{"formula": "La3BiO6", "sg": "R-3", "xc": "DFT-r2SCAN", "conduction-band effective mass [m_0]": 3.30}
{"formula": "K4AcPu3O12", "sg": "C2/m", "xc": "r²SCAN+U", "cell volume per atom [Å³/atom]": 16}
{"formula": "Rb4Sc3PaSe8", "sg": "R-3m", "xc": "r²SCAN+rVV10", "magnitude of the Pa spin magnetic moment with spin-orbit coupling [μB]": 0.98, "total ms (with SOC) [μB per formula unit]": 1.62}
{"formula": "YIr2P", "sg": "I4_1/amd", "xc": "DFT-r2SCAN", "reflectance at 450 nm [%]": 49, "reflectance at 550 nm [%]": 51, "reflectance at 633 nm [%]": 50, "reflectance at 650 nm [%]": 51}